PtCoFe2N (P4/mmm)
functional: r2SCAN
enthalpy of formation: -0.20 eV atom⁻¹